(100) Au3In surface [Pmmn, no. 59], 4.7 Å thin film | PET-OMat-S (machine-learned potential) | surface energy 0.53 J/m2
(11-20) KMgAs surface [P63mc, no. 186], 6.7 Å thin film | PBEsol | surface energy 0.46 J/m2